Simulation summary

When gaseous SeEtF (name: ethylfluoroselenium) is calculated with G0W0@ωB97X-D3(BJ)//ωB97X-D3(BJ) (remark: not checked against measurements), the binding energy of occupied level 10, counted from the highest, with levels of like energy grouped is 20.3 eV, the binding energy of occupied level 11, counted from the highest, with levels of like energy grouped is 22.6 eV, the binding energy of occupied level 12, counted from the highest, with levels of like energy grouped is 25.4 eV and the binding energy of occupied level 13, counted from the highest, with levels of like energy grouped is 36.1 eV.